Simulation summary

Task: estimate the GGA-PBE result for the (100) surface of Rb4PCl (space group Pmn21) (8.0 Å film) (remark: doubtful: it includes the strain energy of another functional's geometry).
Answer: surface formation energy 0.26 J/m^2

Q: What does HSE06@PBE give for a 2D form of Sb2S3 (space group #166) (3 layers thick)?
A: The theoretical direct gap Eg,dir is 0.723 eV.
Experimentally, bulk Sb2S3 (Pnma) has a smallest direct gap of 1.72 eV (single crystal, direct, optical absorption).

Q: What does LDA give for the (0001) surface of hexagonal Ti3Sn (slab thickness = 4.7 Å)?
A: The work function φ is 4.50 eV.

Q: What does RPBE give for a (110) film of InN (about 8 Å thick, with Ti for the outermost In)?
A: The magnetic moment per atom is 0.10 μB/atom.